Simulation summary

crystal  space group  theory  result
C15H12N2O2  P21  r2SCAN+rVV10  shortest C–H distance 1.08 Å; shortest C–O distance 1.22 Å; shortest C–N distance 1.33 Å; minimum C–C interatomic distance 1.37 Å; minimum N–N interatomic distance 1.37 Å
Ba2Pt3AuGa4  P-4m2  r²SCAN  shortest Pt–Ga distance 2.60 Å; shortest Au–Ga distance 2.61 Å; shortest Ba–Pt distance 3.43 Å
AgAuF3  P2_1/c  r²SCAN  shortest Au–F distance 1.96 Å; shortest Ag–F distance 2.34 Å
Cu2NbAl  P4/mmm  r²SCAN  shortest Cu–Al distance 2.52 Å; shortest Cu–Nb distance 2.77 Å